* ordered Hf0.4Zr0.6N (C2/m, No. 12), [001]–[010] shear strain: +3%: PBEsol mean nearest-neighbor separation 2.224 Å, shortest bond length from N to its first coordination sphere 2.201 Å, maximum distance from N to its first-shell neighbors 2.327 Å